Task: estimate the r2SCAN+D4 result for monoclinic Ti4Nb2C3I6 in #12.
Answer: theoretical density 6.30 g/cc, formation energy with respect to competing phases 177 meV per atom and D(E_F) 0.36 per eV per atom

Q: What does PBEsol give for orthorhombic Cs2Mo3AsS2 in #38?
A: The theoretical density is 5.63 g/cc and the D(E_F) is 0.14 per eV per atom.

Q: What does optB86b-vdW give for hexagonal GeSb2Te4 in R-3m?
A: The theoretical density is 6.33 g/cc.
Measurements on it find a density of 6.467 g/cm³ (stable, layered, calculated from lattice parameters).

Task: estimate the r2SCAN result for monoclinic NaMn4O8 in #12.
Answer: theoretical density 4.66 g/cc, cohesive energy of the solid 4.82 eV per atom and D(E_F) 0.12 per eV per atom

Q: What does r2SCAN+rVV10 give for orthorhombic CsNa5As2 in #71?
A: The theoretical density is 2.54 g/cc, the formation energy with respect to competing phases is 33 meV per atom and the cohesive energy of the solid is 2.07 eV per atom.

Q: What does r2SCAN give for cubic LiYScIr in #216?
A: The theoretical density is 7.21 g/cc, the formation energy with respect to competing phases is 28 meV per atom, the cohesive energy of the solid is 4.83 eV per atom and the D(E_F) is 0.55 per eV per atom.

Q: What does r2SCAN+U give for monoclinic Nd2FeAlO6 in #11?
A: The theoretical density is 6.84 g/cc and the formation energy with respect to competing phases is 22 meV per atom.

Q: What does PBE give for C54 TiSi2 in Fddd?
A: The theoretical density is 4.06 g/cc, the formation energy with respect to competing phases is 7 meV per atom, the cohesive energy of the solid is 5.36 eV per atom and the D(E_F) is 0.39 per eV per atom.
As measured, it has a density of 4.02 g/cm³ (orthorhombic, 293 K).

Q: What does r2SCAN give for tetragonal potassium borofluoride in #85?
A: The theoretical density is 2.69 g/cc, the formation energy with respect to competing phases is 26 meV per atom and the cohesive energy of the solid is 4.99 eV per atom.
As measured, KBF4 (Pnma) has a density of 2.505 g/cm³ (293 K).

Task: estimate the r2SCAN result for Sr3WO6 in R-3.
Answer: theoretical density 6.04 g/cc, formation energy with respect to competing phases 26 meV per atom and cohesive energy of the solid 6.01 eV per atom

Task: estimate the PBE result for CrPdPt in P4/mmm.
Answer: theoretical density 13.32 g/cc, formation energy with respect to competing phases 0 meV per atom, cohesive energy of the solid 4.68 eV per atom and D(E_F) 1.12 per eV per atom

Task: estimate the r2SCAN result for LiRhGe2O6 in C2/c.
Answer: theoretical density 5.37 g/cc, formation energy with respect to competing phases 72 meV per atom and cohesive energy of the solid 4.83 eV per atom

Task: estimate the r2SCAN result for Rh2IrPt in R3m.
Answer: theoretical density 17.26 g/cc, formation energy with respect to competing phases 33 meV per atom, cohesive energy of the solid 5.91 eV per atom and D(E_F) 1.49 per eV per atom

Task: estimate the r2SCAN result for hexagonal TbRhSb in #186.
Answer: theoretical density 9.82 g/cc and D(E_F) 0.637 per eV per atom

Task: estimate the PBE result for cubic IrPTe in #198.
Answer: theoretical density 10.31 g/cc, formation energy with respect to competing phases 13 meV per atom and cohesive energy of the solid 4.91 eV per atom

Task: estimate the r2SCAN+rVV10 result for monoclinic (HPOF2)(PF3) in #11.
Answer: theoretical density 2.25 g/cc, formation energy with respect to competing phases 50 meV per atom and cohesive energy of the solid 4.08 eV per atom

Q: What does rev-vdW-DF2 give for tetragonal BaPbF4 in #129?
A: The theoretical density is 6.59 g/cc.

Task: estimate the r2SCAN result for tetragonal SrAu2Ga2 in #139.
Answer: theoretical density 9.58 g/cc, formation energy with respect to competing phases 31 meV per atom, cohesive energy of the solid 3.47 eV per atom and D(E_F) 0.47 per eV per atom

Q: What does r2SCAN give for Al5MoN4 in P3m1 (no spin)?
A: The theoretical density is 3.99 g/cc, the cohesive energy of the solid is 5.35 eV per atom and the D(E_F) is 0.16 per eV per atom.

Task: estimate the optB86b-vdW result for orthorhombic antimony selenide iodide in #62.
Answer: theoretical density 5.39 g/cc and formation energy with respect to competing phases 35 meV per atom
When it is measured, the density is 5.8 g/cm³ (single crystal).

Q: What does r2SCAN+U give for tetragonal SrPbV2O6 in #107?
A: The theoretical density is 6.36 g/cc.

Task: estimate the r2SCAN result for cuprite (red copper oxide).
Answer: theoretical density 6.21 g/cc, formation energy with respect to competing phases 20 meV per atom and cohesive energy of the solid 4.03 eV per atom
As measured, it has a density of 6 g/cm³ (cubic, 298 K) and a cohesive energy of 1094.4 kJ/mol (standard enthalpy of atomisation at 298 K).

Task: estimate the r2SCAN result for Sc2ZrSi2 in P4/mbm.
Answer: theoretical density 4.11 g/cc, formation energy with respect to competing phases 110 meV per atom, cohesive energy of the solid 5.37 eV per atom and D(E_F) 0.72 per eV per atom

Q: What does r2SCAN give for orthorhombic rubidium lead trifluoride in #62?
A: The theoretical density is 6.06 g/cc, the formation energy with respect to competing phases is 20 meV per atom and the cohesive energy of the solid is 3.92 eV per atom.